DFT results

Formula & Symmetry & System & Functional & Energy of formation [eV] \\
\hline
YSc$_{5}$InN$_{7}$ & Cm, monoclinic & neutral $\mathrm{V_{N}}$ defect (site 2 of 7), 28-atom host supercell, chemical potentials taken from the elemental phases & MACE-MPA-0 (machine-learned potential) & 2.53 \\